Task: estimate the DFT-r2SCAN result for the (10$\bar{1}$0) facet of ZrGe$_{2}$O$_{6}$ (P$\bar{3}$1m, no. 162) (12.7 Å thick film).
Answer: ionization energy 7.4 eV

Q: What does AM05 give for the (11$\bar{2}$0) facet of Ni$_{2}$Cu$_{2}$Al$_{3}$ (R3m, no. 160) (4.0 Å thick film)?
A: The density of states within about 0.2 eV of the Fermi level is 0.904 states/eV per atom.